First-principles data

ωB97M-V//r2SCAN+rVV10 predicts that the reaction GeCl2(g) + Cl* → GeCl3* (insertion in a surface bond) at a surface Ge atom on Cl-covered Ge(110) (1.36 nm² cell) (remark: not checked against measurements; includes the strain of a crowded layer) has an adsorption energy before reaction (negative if bound) of -0.46 eV and a reaction energy (from the separated reactants to the product) of 0.65 eV.

r2SCAN+rVV10 gives (Na, Ga)-codoped w-ZnO with Na on 4.17% and Ga on 4.17% of cation sites (0 GPa, one Zn₄₄Na₂Ga₂O₄₈ quasirandom supercell, lowest of the unconstrained ferroelectric switching paths found, 48 formula units) (remark: not checked against measurements) a switching barrier of 59.1 meV per formula unit.

G0W0 from r2SCAN + r2SCAN relaxation energies predicts that iridium on the scandium site (Ir_Sc) in ScAl₇N₈ (space group Cm, monoclinic) (ordered alloy) (remark: spin-orbit coupling matters here, and is left out; less sure for a partly filled d or f shell; a charge may not be stable; an unsure finite-size correction; the host's gap may be too narrow; not converged with the cell's size; not checked against measurements) has a transition level above valence band (-3/-4) of 5.66 eV.

r²SCAN gives a Zn atom (bonded to 4 O; to 5 O without the defect; 2.66 Å from the defect) at an O vacancy with one H 3.4 Å away (charge -1; as H on metal; the missing O was bonded to 3 In and 1 Zn; the metals nearest to the vacant site are In at 1.7 Å, Zn at 2.0 Å, Zn at 2.2 Å, Zn at 2.7 Å and Zn at 3.0 Å) in amorphous indium zinc oxide with an atomic In:Zn ratio of 1:3 (remark: such values missed their lab check; a learned potential made the glass; it may ionize in a larger cell; metals trap two of the electrons, and in HSE06 such forms are almost never as stable as charge +1) a quadrupole coupling C_Q of ⁶⁷Zn of 14.6 MHz and a field-gradient asymmetry η of 0.49.

HISS gives a regular Si atom (as a self-trapping site) near the interface of HfO2/SiO2 on Si(110) (second SiO₂/HfO₂ interface (3), 1.6 Å into the amorphous SiO₂, at a site bonded to 4 O) (remark: one site in one model; shallow levels aren't counted) a stable charge across the gap of Si of 0.00 e.

r2SCAN+rVV10 predicts that a single Rh adatom on TiN(111), with a full layer of O in the places of the next N, and H on one O in three (remark: this method missed its lab check on metal adatoms; a lower site may have been missed; the adatom is metastable, as it's lower once it enters or rearranges the surface; it has partly or wholly broken a bond of the surface; an idealized termination) has an adsorption energy from the free atom (negative if bound) of -2.589 eV.

RPBE on rescaled r2SCAN geometries predicts that (111) cleavage with Cd replacing Rh atoms at the fracture plane in Rh (space group Fm-3m, cubic) (1 Cd per 4 primitive in-plane unit cells (planar density 4.0 × 10¹⁴ cm⁻²), electrically neutral cell, fracture plane between layers initially 2.19 Å apart) (remark: not checked against measurements; may be of another magnetic state) has a relaxed work of separation (both faces together) of 2.92 J/m².

PBEsol on rescaled r2SCAN geometries predicts that a suspended (100)-oriented film, 1.03 nm in thickness, of Ta₂Si (space group I4/mcm, tetragonal) (10 atomic layers, Si-terminated on both sides, T = 300 K, transport along [001]) (remark: not checked against measurements) has a ballistic conductance per width (Fermi level shifted by -0.2 eV) of 8.13 G₀/nm, a ballistic conductance per width (Fermi level shifted by -0.1 eV) of 7.72 G₀/nm, a ballistic conductance per width (Fermi level shifted by +0.1 eV) of 6.98 G₀/nm and a ballistic conductance per width (Fermi level shifted by +0.2 eV) of 7.35 G₀/nm.

TASK on r2SCAN geometries predicts that hexagonal GaN (P63mc) with Zr substituting for 6.25% of the Ga atoms (2.7×10²¹ cm⁻³) (periodic dopants in the neutral charge state, lattice vectors of the r2SCAN-relaxed undoped host, spin-orbit effects omitted) (remark: the same calculation in HSE06 missed its lab check; dopant states pin the Fermi level, so the carrier count is an estimate) has an optical effective mass along c (undoped host with as many electrons in rigid bands) of 0.448 m_e and an optical effective mass perpendicular to c (undoped host with as many electrons in rigid bands) of 0.509 m_e.

RPBE//rev-vdW-DF2 predicts that the reaction IrCp(CO)2* → Ir(CO)2* + (Cp)* on Ir(111) precovered with 3.7 NH per nm² (cell cross-section 1.61 nm^2) (remark: an adsorbate's ring lies on the surface, and has nearly left its metal; the layer has a lower arrangement that the search missed; the search may have missed a lower arrangement of the layer) has an activation barrier from the adsorbed reactant of 0.44 eV.

LC-ωPBE-D3(BJ)/SMD//B3LYP-D4 gives the reaction in which OH⁻, accompanied by N(CH₃)₄⁺, splits the Si–N bond of the silicon nitride model fragment Si(NH₂)(OH)₂-N(SiH₃)₂ in an aqueous medium (reactants plus 3 explicit H2O, preformed etchant complex conc. 1 M, associative mechanism) (remark: this method missed its lab check) a Gibbs energy of the reactant complex relative to the separated reactants (25 °C) of -13.5 kJ/mol, a Gibbs energy of the first transition state relative to the separated reactants (Si-O forms, 25 °C) of 46.9 kJ/mol, a Gibbs energy of the first intermediate relative to the separated reactants (adduct, 25 °C) of 16.7 kJ/mol, a Gibbs energy of the second transition state relative to the separated reactants (H transfer, 25 °C) of 35.8 kJ/mol, a Gibbs energy of the second intermediate relative to the separated reactants (adduct, 25 °C) of 5.5 kJ/mol and a Gibbs energy of the third intermediate relative to the separated reactants (adduct, 25 °C) of -5.3 kJ/mol.

HSE06 on r2SCAN geometries gives an O atom (bonded to 1 In and 2 Ga at 1.85 to 2.10 Å) (the higher in coupling of 2 such) in amorphous indium gallium oxide with an atomic In:Ga ratio of 1:2 (non-defective cell, melt-quench realization 7) (remark: such values missed their lab check; a learned potential made the glass) a quadrupole coupling C_Q of ¹⁷O of 5.42 MHz.

r2SCAN on HSE06 geometries predicts that scandium on the aluminum site next to boron on the aluminum site (Sc_Al–B_Al) in 2H-AlN (charge +1, spin 1/2, about Cs symmetry, nucleus: Al with 4 N at 1.86 to 1.89 Å, 1.89 Å from the atom with the most spin, mean of 2 alike) (remark: the isotropic part lacks core polarization) has an isotropic ²⁷Al hyperfine coupling a of -27.6 MHz and an axial ²⁷Al hyperfine coupling b (A∥ = a + 2b) of 1.05 MHz.

G0W0@ωB97X-D3(BJ)//ωB97X-D3(BJ) gives gaseous ZnHMe (name: hydrido(methyl)zinc) (remark: not checked against measurements) a binding energy of occupied level 2 (counted from the highest, with levels of like energy grouped) of 12.1 eV, a binding energy of occupied level 3 (counted from the highest, with levels of like energy grouped) of 13.7 eV, a binding energy of occupied level 4 (counted from the highest, with levels of like energy grouped) of 17.0 eV, a binding energy of occupied level 5 (counted from the highest, with levels of like energy grouped) of 17.1 eV and a binding energy of occupied level 6 (counted from the highest, with levels of like energy grouped) of 21.9 eV.

r2SCAN+rVV10 gives a shorted capacitor of wurtzite Al0.67Sc0.33N (0001) between Ti-ended TiN(111) electrodes (8 cation planes thick, ordered alloy with zigzag chains of the rarer cation, rock-salt TiN strained to fit the film, abrupt single-domain model, with Pt in place of the metal of the electrode's first plane at its top interface, polarized away from the top interface, at the interface that the polarization points away from) (remark: not checked against measurements; the electrode is strained by up to 5.6%; an electrode reconstructed) a distance from the film's outermost cations to the electrode's first plane of 2.49 Å, a buckling of the electrode's first plane of 0.09 Å, a Bader charge of the nearer half of the electrode of 0.48 e/nm², a mean Bader charge of the film's outermost N of -1.85 e and a greatest height of the film's N beyond its outermost cations of 0.67 Å.

HSE06 on r2SCAN geometries gives an O atom (bonded to 3 In and 1 Zn; to 2 In and 1 Zn without the defect; 3.00 Å from the defect) at an O vacancy (charge +2; the missing O was bonded to 4 In; nearest metals In at 2.4 Å, In at 2.4 Å, In at 2.5 Å, In at 2.6 Å and Zn at 3.7 Å) in amorphous indium zinc oxide with an atomic In:Zn ratio of 5:1 (remark: such values missed their lab check; a learned potential made the glass; the sign means little, as η is near 1) a quadrupole coupling C_Q of ¹⁷O of 2.90 MHz.

RPBE on r2SCAN geometries gives vacancy-assisted zinc migration in ZrSi₂ (space group Cmcm, orthorhombic) (substitutional on the Si site, bound to V_Si, lattice parameters c < a < b) (remark: not checked against measurements) a solute-vacancy binding energy (positive if they attract) of -0.11 eV.

r2SCAN+rVV10//rev-vdW-DF2 predicts that the reaction AlH3(N(CH3)3)* → AlH2(N(CH3)3)* + H* on Al-terminated RuAl(100) precovered with 2.5 (EtCp) per nm² (cell cross-section 1.61 nm^2) (remark: the same calculation in rev-vdW-DF2 missed its lab check on clean surfaces' barriers; the layer rearranges into a higher form than its reference, and a lower one may exist; the search may have missed a lower arrangement of the layer) has an activation barrier from the adsorbed reactant of 1.46 eV.

r2SCAN ΔSCF on r2SCAN+rVV10 geometries predicts that a C atom (in C6H18N3V; bonded to 3 H and N; one of 6 alike) of the adsorbed product of the step Si-H* + V(NMe2)4 → Si-V(NMe2)3* + HNMe2 on silicon (100) surface in the 2×1 reconstruction with one hydrogen atom bonded to each dimer atom (surface coverage 0.85 nm⁻²) (remark: not checked against measurements; the product may have lower forms) has a core-level C 1s binding-energy shift (relative to C bonded to 4 H in gaseous CH4) of -0.23 eV, an initial-state part of the C 1s shift (relative to C bonded to 4 H in gaseous CH4) of 1.87 eV and a final-state (screening) part of the C 1s shift (relative to C bonded to 4 H in gaseous CH4) of -2.10 eV.

HSE06-D3(BJ)//r2SCAN+rVV10 gives the reaction N2H4(g) + C2H5* → N2H3* + C2H6(g) (exchange with a surface group; the molecule's H atom bonds to the surface group's C atom, and the rest of the molecule stays on the surface) at a surface Ga atom on otherwise uncovered (11-20) surface of GaN (H bonded to a neighbouring N, A = 1.14 nm² per cell) (remark: not checked against measurements) an adsorption energy before reaction (negative if bound) of -2.06 eV, a reaction energy (from the separated reactants to the separated products) of -0.43 eV, a reaction energy (from the separated reactants to the separated products, at the best site found) of -1.15 eV, a reaction energy (from the separated reactants to the adsorbed products, before desorption) of -0.86 eV and a desorption energy of the gaseous product of 0.43 eV.

r²SCAN gives an O vacancy holding two H (charge +2) in amorphous gallium zinc oxide with an atomic Ga:Zn ratio of 5:1 (remark: not checked against measurements; a learned potential made the glass; with the core hole its sign may differ) a scatter (1σ) of the initial-state O 1s binding-energy shift (among 8 sites, each averaged over the O other than a hydroxyl's within 4 Å of the defect, relative to the same atoms without it) of 0.06 eV.

optB88-vdW//rev-vdW-DF2 predicts that *Co(CO)₄ decomposition to *Co(CO)₃ + *CO over the Si-terminated (111) facet of CoSi₂ already covered by 8.1 H adatoms per nm² (cell cross-section 1.12 nm^2) (remark: the same calculation in rev-vdW-DF2 missed its lab check on clean surfaces' barriers; the layer has a lower arrangement that the search missed) has an activation barrier from the adsorbed reactant of 0.42 eV and an energy of the transition state relative to the gas-phase reactant of -1.42 eV.

rev-vdW-DF2 predicts that the reaction SiH2I2* → SiHI2* + H* on Ni/Si-terminated NiSi(111) precovered with 2.6 PF3 per nm² (1.16 nm² cell) (remark: this method missed its lab check on clean surfaces' barriers; an adsorbed state may be short-lived; the barrier may be too high, as the path starts above the reactants' lowest state; the layer rearranges into a higher form than its reference, and a lower one may exist) has a reverse activation barrier from the separately adsorbed products of 2.06 eV.

ωB97X-V predicts that the transition state for the gas-phase protolysis reaction RuO(NH₂)₂F₂ + NH₃ → RuO(NH₂)₃F + HF (S = 0 pathway) has a H-F distance (forming bond) of 1.24 Å and a H-F Mayer bond order (forming bond) of 0.40.

r²SCAN gives an In atom (with a share of the trapped electrons; neighbours O at 2.10, 2.13, 2.15 and 2.26 Å; nearest metal In at 2.67 Å; 4.56 Å from the defect) at interstitial H (charge -1; as a hydroxyl; nearest metals In at 2.6 Å, Zn at 2.6 Å, In at 2.6 Å, In at 2.9 Å and Zn at 2.9 Å) in amorphous In-Zn oxide (In:Zn = 1:1) (remark: not checked against measurements; a learned potential made the glass; metals trap two of the electrons, and in HSE06 such forms are almost never as stable as charge +1; includes a lasting rearrangement of the glass; without the cell's charged background, about 0.2 eV higher per unit of positive charge; with the core hole its sign may differ) an initial-state In 1s binding-energy shift (relative to its element's mean in the defect-free film) of 0.12 eV and an initial-state In 1s binding-energy shift (relative to the same atom without the defect) of 0.14 eV.

PW6B95-D3(BJ)//ωB97X-D3(BJ) gives the insertion reaction RuCl₂(CO)₃ + SiF₂ → Ru(SiClF₂)Cl(CO)₃ in the gas phase (remark: the same calculation in ωB97M-V missed its lab check on transition metals' reaction enthalpies) a reaction enthalpy at 298 K of -281.8 kJ/mol.

LAK on r2SCAN geometries predicts that a Zn atom (bonded to 4 O; 3.55 Å from the defect) at interstitial H (charge -1; as a hydroxyl; nearest metals Ga at 2.4 Å, Zn at 2.5 Å, In at 2.6 Å, Zn at 2.8 Å and Zn at 2.8 Å) in a-In–Ga–Zn–O with cation ratio In:Ga:Zn = 1:3:2 (remark: such values missed their lab check; a learned potential made the glass; metals trap two of the electrons, and in HSE06 such forms are almost never as stable as charge +1) has a quadrupole coupling C_Q of ⁶⁷Zn of 18.8 MHz.

RPBE//rev-vdW-DF2 predicts that the reaction Al(CH3CH(CH2)CH3)2Cl* → Al(CH3CH(CH2)CH3)Cl* + CH3CH(CH2)CH3* on Al-terminated Ni2Al3(10-11) (remark: this method puts whole depositions too far uphill) has a reaction energy (each species adsorbed separately) of -0.59 eV.

r2SCAN+rVV10 on rev-vdW-DF2 geometries gives an ordered monolayer of the thiol C18H38S (R-SH → RS* + ½ H2, R = octadecyl) on (110) face of bare tungsten (coverage 4.04 molecules nm⁻², 2 per surface cell) (remark: not checked against measurements) a reaction energy per molecule (from the uncoated surface and the gas, negative if favourable) of -4.03 eV and a work function of the uncoated surface of 5.02 eV.

rev-vdW-DF2 predicts that the reaction SiClI* → SiCl* + I* on Sc/Si-terminated ScSi(010) (axes c < a < b) (remark: this method missed its lab check) has an activation barrier from the adsorbed reactant of 0.23 eV.

r2SCAN on r2SCAN+rVV10 geometries predicts that a surface Pt atom (bonded to 9 Pt, and to N of the adsorbate; 0.2 Å above the adsorbate-free surface's top heavy atom) beside reacted SiMe3(NHSiMe3) (split into C5H16NSi2 (on Pt) and CH3 (on Pt)) on clean (111) surface of platinum (surface coverage 0.94 nm⁻²) (remark: other products may be lower) has a Bader charge of Pt (ground state) of 0.12 e and a Bader charge of Pt (with the core hole, counting its charge) of 0.14 e.

r²SCAN gives vacancy-assisted bismuth migration in Ag (space group Fm-3m, cubic) (on the Ag sublattice, in a pair with one Ag vacancy) (remark: not checked against measurements) a migration barrier (in all three dimensions) of 0.64 eV, a top of the highest hop in which the guest moves (above the lowest guest-vacancy pair) of 0.44 eV and a solute-vacancy binding energy (positive if they attract) of 0.26 eV.